First-principles data

1. TiNb3Ru8Al4 (space group R-3m): PET-OMat-S (machine-learned potential) (remark: without LO-TO splitting) maximum zone-center phonon frequency (no LO-TO splitting) 320 cm^-1